Crystal	Method	Remark	Result
Im-3m Cr (100)/C2/m Al2O3 (100) stack	r2SCAN+rVV10	this method failed a lab check: work of separation	interfacial work of separation 1.78 J m⁻²
Cr(110) on Ta2O5(111) (B-type pentoxide structure)	r2SCAN+rVV10 with HSE06 band edges	-	n-SBH 0.733 eV